First-principles data

MgCd₂S₂Te (P3m1), V_Te×, relative to the pure elements, supercell of 24 atoms | r2SCAN | formation energy E_f 2.04 eV
Zr₃TaC₂N₂ (R3̄m), V_N×, relative to the pure elements, supercell of 32 atoms | LDA (remark: doubtful: it includes the strain energy of another functional's geometry) | formation energy E_f 4.27 eV
Mg₂FeRh₄Ge (P4/mmm), V_Ge×, relative to the pure elements, supercell of 32 atoms | r2SCAN | formation energy E_f 3.99 eV
HfZr₂MoC₄ (R3m), V_Hf×, relative to the pure elements, supercell of 32 atoms | PET-MAD-S 1.6 (machine-learned potential) | formation energy E_f 7.51 eV
TiVGe (I4/mmm), Vac_Ge×, relative to the pure elements, supercell of 30 atoms | HSE06 (remark: doubtful: it includes the strain energy of another functional's geometry) | formation energy E_f 4.21 eV
Ba3Cu4P4 (P-3m1), neutral B interstitial, 33-atom cell, from the pure elements | r2SCAN | formation energy E_f 0.25 eV
Hf₄IrZn₃ (Pmmm), V_Hf× (next to 6 Hf, 4 Ir and 4 Zn), relative to the pure elements, supercell of 32 atoms | optB88-vdW (remark: doubtful: it includes the strain energy of another functional's geometry) | formation energy E_f 1.53 eV
Mg2ZrO4 (Fd-3m), neutral Mg-on-Zr antisite, 28-atom cell, from the pure elements | LAK (remark: doubtful: it includes the strain energy of another functional's geometry) | formation energy E_f 7.82 eV
WVS₂Se₂ (Pm), Sᵢ×, relative to the pure elements, supercell of 24 atoms | rVV10 | formation energy E_f 1.44 eV
Mg₂Au₄CuSn (R3̄m), Mg_Sn×, relative to the pure elements, supercell of 32 atoms | PET-OMat-S (machine-learned potential) | formation energy E_f -0.95 eV
SrLaAs₂O₈ (I4̄), Srᵢ×, relative to the pure elements, supercell of 24 atoms | PBEsol | formation energy E_f -4.56 eV
La₂Ir₄CoAs₃ (P4̄m2), V_Ir× (site 2 of 3), relative to the pure elements, supercell of 30 atoms | PBEsol | formation energy E_f 0.72 eV
TiMnFe₂Ir₂Al₂ (P4̄m2), V_Ti×, relative to the pure elements, supercell of 32 atoms | r2SCAN (remark: doubtful) | formation energy E_f 3.19 eV
Zr₆SnBi₂ (P31m), V_Zr× (11-fold site), relative to the pure elements, supercell of 27 atoms | LDA (remark: doubtful: it includes the strain energy of another functional's geometry) | formation energy E_f 2.19 eV
Hg₃Zn₃Se₂Te₄ (Pmm2), V_Hg× (site 2 of 3), relative to the pure elements, supercell of 24 atoms | PBEsol | formation energy E_f 1.08 eV
Hf₂Cu₂Ga (P4/mbm), V_Cu×, relative to the pure elements, supercell of 30 atoms | r2SCAN | formation energy E_f 1.24 eV